Calculated properties

Q: What does r2SCAN on r2SCAN+rVV10 geometries give for a C atom (bonded to 2 N and C; one of 2 alike) of intact adsorbed bis(N,N'-diisopropylacetamidinato)magnesium on (101)-oriented α-cristobalite SiO2 with a single-silanol surface concentration of 4.9 × 10¹⁴ cm⁻² (surface coverage 0.61 nm⁻²) (remark: at best metastable, as a reacted form is lower)?
A: The net Bader charge of the carbon atom in the ground state is 1.17 e, the Q_Bader of C (final state, incl. core-hole charge) is -0.20 e, the extra electrons in the adsorbate's Bader volumes with the core hole relative to the ground state (overestimate of charge transfer) is 0.09 and the difference between the highest and lowest initial-state C 1s shifts of like atoms is 0.09 eV.